Calculated properties

Calculations on a B-on-N antisite (B_N) in h-BN (P6_3/mmc) (at the measured lattice, charge -1, spin 1/2, about C3v symmetry, nucleus: B with 3 N at 1.45 Å, 2.87 Å from the atom with the most spin) with PBEsol on HSE06 geometries yield an isotropic component of the boron-11 hyperfine interaction of -0.93 MHz, an axial part b of the boron-11 hyperfine tensor (where A∥ = a + 2b) of 0.88 MHz, a C_Q(¹¹B) of 3.47 MHz and a spin density integrated over the atom's Voronoi cell of 0.021 electrons. Calculations on a surface Ge atom (bonded to 3 Ge, and to C of the adsorbate; 0.4 Å below the adsorbate-free surface's top heavy atom) beside intact adsorbed dicobalt hexacarbonyl tert-butylacetylene on p(2×2) asymmetric-dimer reconstruction of clean Ge(100) (coverage 0.78 per nm²) with PBEsol ΔSCF on r2SCAN+rVV10 geometries (remark: its lab check passed, but had no case like this; partly dissociated, with a bond stretched by over 18%; a 3p hole stands in for the 3d one) yield a Ge 3d5/2 BE (vs. E_vac of the adsorbate-free surface, one-point calibration to experiment) of 33.69 eV and an E_B(Ge 3d5/2) − E_B(substrate Ge 3d5/2) of -0.13 eV. With LAK on r2SCAN geometries, we obtain for a Zn atom (bonded to 4 O; 3.78 Å from the defect) at an O vacancy (charge +2; the missing O was bonded to 1 Ga and 3 Zn; nearest metals Zn at 1.8 Å, Zn at 2.1 Å, Zn at 2.3 Å, Ga at 2.5 Å and Zn at 3.2 Å) in amorphous Ga-Zn-O with Ga:Zn = 1:5 (remark: such values missed their lab check; a learned potential made the glass) a ⁶⁷Zn quadrupole coupling constant (C_Q) of 10.4 MHz. Calculations on Cl-adsorbed Rh(111) (θ = 1.3 Cl/nm², initially adsorbate-free surface) (0.75 nm² cell) with r2SCAN+rVV10 (remark: from a provisional projection; its electronic state is in doubt; r2SCAN+rVV10's magnetism here may be an artefact) yield an ICOHP averaged over the bonds from added Cl in a face-centred cubic (fcc) hollow to its 3 Rh neighbours of -1.85 eV and an average ICOBI-derived bond order between an added Cl atom in an fcc hollow and its 3 bonded Rh neighbors of 0.26. With TASK, we obtain for oxygen-vacancy–selenium complex near the interface of an amorphous Al2O3 film on amorphous InGaZnO4 (0.2 Å into the amorphous InGaZnO4 from interface 1) (remark: one site in one model; a metastable level in HSE06; the glass itself may hold the carrier; includes a wider rearrangement of the stack; its depth differs with its charge; the same calculation in HSE06 missed its lab check) a +2/+1 CTL referenced to the VBM of amorphous InGaZnO4 of 1.91 eV. With r2SCAN+rVV10//rev-vdW-DF2, we obtain for the reaction Ir(C2H4)2(acac)* → Ir(C2H4)2* + acac* on Ir(211) precovered with 6.6 CH3 per nm² (1.82 nm² cell, acac: acetylacetonate) (remark: the same calculation in rev-vdW-DF2 missed its lab check on clean surfaces' barriers; the barrier may be far too high, as the path may not begin at the reactant's lowest pose; DFT didn't follow the whole path; it binds differently on the clean surface) a difference in gas-referenced transition-state energy between the covered and clean surfaces (covered − clean) of 3.31 eV. With r2SCAN, we obtain for an Si2=N• dangling bond near the Si3N4/polar Al0.25Ga0.75N interfaces (4.6 Å into the amorphous Si3N4 from interface 2, the N face, (000-1), of Al0.25Ga0.75N against Si3N4) (remark: one site in one model; the same calculation in HSE06 missed its lab check) a 0/-1 trap level above the Al0.25Ga0.75N valence band edge of 1.07 eV. Calculations on an O atom occupying a Te lattice site (O_Te) in Te1 Zn1 (neutral, O relaxed off the site, 1e20 defects/cm³) with HSE06 (partly with r2SCAN force constants) + T-matrix and Boltzmann transport (remark: the same calculation in r2SCAN missed its lab check) yield a κ_L reduction at 300 K of 55 % and an additional thermal resistivity at 300 K of 67 m K/kW. With r2SCAN ΔSCF on r2SCAN+rVV10 geometries, we obtain for a C atom (bonded to 3 H and C; one of 2 alike) of intact adsorbed acetylacetone (enol) on bare zinc-blende ZnS(110) (coverage 0.82 per nm²) (remark: not checked against measurements) a core-level C 1s binding-energy shift relative to C bonded to 3 H and C in gaseous Hacac, a mean over 2 such atoms of 0.11 eV, an initial-state part of the C 1s shift (relative to C bonded to 3 H and C in gaseous Hacac, a mean over 2 such atoms) of 1.27 eV and a final-state (screening) part of the C 1s shift (relative to C bonded to 3 H and C in gaseous Hacac, a mean over 2 such atoms) of -1.16 eV. With PW6B95-D3(BJ)//ωB97X-D3(BJ), we obtain for the Al(CH3)3···Br pre-reaction complex for gas-phase abstraction leading to Al(CH2)(CH3)2 + HBr (doublet) (remark: not checked against measurements) a H(298 K) − ΣH(free reactants, 298 K) of -133.9 kJ mol⁻¹. With transition-state theory on r2SCAN+rVV10, we obtain for the Ag adatom on single-layer 1T-PtS2 (remark: this method missed its lab check on barriers; may depend on the cell and k-mesh) an adatom hop rate per path along the easy diffusion direction at 25 °C of 3.3e+08 s⁻¹, an adatom hop rate per path along the easy diffusion direction at 100 °C of 1.8e+09 s⁻¹, an adatom hop rate per path along the easy diffusion direction at 250 °C of 1.2e+10 s⁻¹ and an adatom hop rate per path along the easy diffusion direction at 400 °C of 3.5e+10 s⁻¹. Calculations on the etch step (*C)Si(OH)3 + H2O(g) → *CH + Si(OH)4(g) (H2O breaking the last Si-C back bond; once the site has reacted with 2 H2O) on H-terminated 4H-SiC(0001) (one H per surface Si atom) (0.98 nm² cell) with r2SCAN+rVV10 (remark: this method missed its lab check on barriers; may include the relief of strain in an etched pit; on the hexagonally stacked one of this polytype's two terraces) yield a reverse barrier from the adsorbed products of 4.41 eV. Calculations on the reaction Ti(NMe2)4 → Ti(NMe2)3* + NMe2* (dissociative adsorption) on bare (-111) surface of monoclinic ZrO2 (1.33 nm² cell) with r2SCAN+rVV10 yield a saddle-point distance R(Ti···O) of the bond formed in the reaction of 1.84 angstrom, a saddle-point distance R(N···Zr) of the bond formed in the reaction of 2.17 angstrom and a TS bond length of the scissile Ti-N bond of 3.03 angstrom. With ωB97M-V/SMD//B3LYP-D4, we obtain for the aqueous oxidation of the Si-H bond of SiH2(CH3)-H (a cluster model of hydrogen-rich SiC or SiCO) by H2O2 (3 further explicit waters, etchant at 1 mol/L, one-step oxidation) (remark: this method missed its lab check) a gas-phase electronic contribution to the activation free energy at 25 °C of 82.8 kJ mol⁻¹, an implicit solvation term in ΔG‡ (25 °C) of 19.2 kJ mol⁻¹, a ΔZPE‡ at 25 °C of -1.8 kJ mol⁻¹, a thermal enthalpy component of the free energy barrier at 25 °C of 0.2 kJ mol⁻¹ and an entropic contribution (−TΔS‡) to the Gibbs free energy of activation at 25 °C of 43.4 kJ mol⁻¹. With rev-vdW-DF2, we obtain for the band of the O-H stretch of OH bonded to two Al (one mode per cell) at the reacting site before the step O-SiMe3* + TiCl4 → O-TiCl3* + SiMe3Cl (earlier: SiMe3(NMe2) binds at O-H and loses NMe2 as HNMe2) on hydroxylated alpha-Al2O3 (0001) carrying 15.3 × 10¹⁴ bridging OH/cm² (1.4 nm² cell) an average length of the stretching bonds of 0.972 angstrom. Calculations on the band of the antisymmetric Ta-O stretch of OH bonded to Ta (mixed with the bend of OH bonded to Ta; one mode per cell) at the reacting site before the step Ta-O-H* + HfCl4 → Ta-O-HfCl3* + HCl (earlier: TaCl5 binds at O-H and loses Cl as HCl, then H2O replaces the grafted group's Cl with OH, releasing HCl (four times)) on α-cristobalite SiO2(101) with 4.9 single silanols per nm² (1.6 nm² cell) with r2SCAN+rVV10 yield an average length of the stretching bonds of 1.982 angstrom, a Cartesian force constant of the bonded pair projected onto the bond axis of 14.2 eV/Å² and a relative contribution of the named vibration to the band of 53 %. With rev-vdW-DF2, we obtain for the reaction HCHO* → HCO* + H* on Ru(0001) precovered with 1.3 hfac per nm² (1.59 nm² cell, hfac: hexafluoroacetylacetonate) (remark: this method missed its lab check on clean surfaces' barriers) a forward barrier E_a,fwd, referenced to the adsorbed reactant of 0.12 eV and a reverse activation energy relative to the separately adsorbed products of 0.49 eV. With binary-encounter-Bethe (BEB) theory on G0W0 levels//ωB97X-D3(BJ), we obtain for gaseous BCl3 (name: boron trichloride) (remark: not checked against measurements) an electron-impact TICS at 100 eV of 11.0 Å², an electron-impact TICS at 200 eV of 8.48 Å², an electron-impact TICS at 500 eV of 4.85 Å² and an electron-impact TICS at 1000 eV of 2.91 Å². With harmonic transition-state theory on r2SCAN+rVV10//rev-vdW-DF2, we obtain for splitting off of C from adsorbed CCCC, leaving adsorbed CCC, on Si-terminated tetragonal WSi2(112) (remark: the same calculation in rev-vdW-DF2 missed its lab check on barriers; the surface itself rearranges) a log10(k_1/s⁻¹), forward step, T = 200 °C of -1.3, a log10(k_1/s⁻¹), forward step, T = 300 °C of 1.4, a log10(k_1/s⁻¹), forward step, T = 400 °C of 3.3 and a log10(k_rev/s⁻¹) at 300 °C, per site at unit coverages of 1.5. Calculations on the C–vacancy complex (C_Si–V_Ge) in zinc blende SiGe (F-43m) (an ordered alloy, net spin 1 μB at charge -1 and 0 μB at charge -2) with HSE06 + one-dimensional multiphonon theory (remark: the same atoms are lower as another defect; such values missed their lab check badly, and real capture can be far faster) yield an electron trapping cross-section at 300 K, direct multiphonon mechanism, trap charge -1 before capture of 3.8e-16 cm², an electron trapping cross-section at 150 K, direct multiphonon mechanism, trap charge -1 before capture of 1.1e-16 cm², an electron trapping cross-section at 450 K, direct multiphonon mechanism, trap charge -1 before capture of 6.2e-16 cm², a nonradiative electron capture coefficient at 300 K, direct multiphonon emission, for a center initially in charge state -1 of 7.7e-09 cm³/s and an E_σ for electron capture near 300 K, initial charge state q = -1 of 0.04 eV. With r2SCAN+rVV10, we obtain for the band of the twist of CH2 bonded to C and Si (mixed with the rock of CH3 bonded to C; one mode per cell) at the reacting site after the step N-H* + Si(nPr)(OMe)3 → N-Si(nPr)(OMe)2* + MeOH on β-Si3N4(0001) (NH2: 6.0 nm⁻², NH: 6.0 nm⁻²) (1.5 nm² cell) (remark: the product may have lower forms) a relative contribution of the named vibration to the band of 45 %. Calculations on a Zn atom (bonded to 3 O; to 4 O without the defect; 1.95 Å from the defect) at an O vacancy (charge 0; the missing O was bonded to 1 Ga and 3 Zn; nearest metals Zn at 1.4 Å, Ga at 1.7 Å, Zn at 1.9 Å, Zn at 2.4 Å and Zn at 3.4 Å) in amorphous Ga-Zn oxide (Ga:Zn = 1:2) with r2SCAN (remark: such values missed their lab check; a learned potential made the glass) yield a ⁶⁷Zn quadrupole coupling constant (C_Q) of 21.2 MHz and a quadrupolar asymmetry of 0.79. Calculations on a Pb atom occupying an As lattice site (Pb_As) in monoclinic As2Se3 (P2_1/c) (on the 4e site with 3 Se neighbours at a mean 2.43 Å, with the pure elements as reservoirs) with r2SCAN+rVV10 with HSE06 band edges (remark: not checked against measurements) yield a defect formation energy E^f for a mid-gap Fermi level of -0.44 eV and an equilibrium charge state for a mid-gap Fermi level of -1 e. Calculations on Me-amd loss from adsorbed Al(Me-amd)(C2H5), giving Al(C2H5)* + Me-amd*, on Al/Ru-terminated RuAl(110) (Me-amd: N,N'-dimethylacetamidinate) with harmonic transition-state theory on rev-vdW-DF2 (remark: this method missed its lab check on barriers) yield a log10(k_1/s⁻¹), forward step, T = 200 °C of 7.7, a log10(k_1/s⁻¹), forward step, T = 300 °C of 8.3, a log10(k_1/s⁻¹), forward step, T = 400 °C of 8.7 and a log10(k_rev/s⁻¹) at 300 °C, per site at unit coverages of 8.4.